First-principles data

SevenNet-l3i5 (machine-learned potential) run on tantalum cobalt aluminum antimonide Ta2Co2AlSb (I-42d) finished: mean atomic volume = 17.0 Å^3/atom
mBEEF run on PdAg4Zn5 intermetallic (P4/mmm), (101) slab, 6.0 Å thick film finished: calculated Eg = 0.00 eV